Computed values

Crystal	Symmetry	Case	Theory	Average outward displacement of the defect's nearest neighbors [Å]	Maximum host-atom displacement [Å]
trigonal MoNbTi2N4	No. 156	neutral N vacancy (next to 3 Nb and 3 Ti), cell size N_atoms = 32	PBEsol	0.052	0.057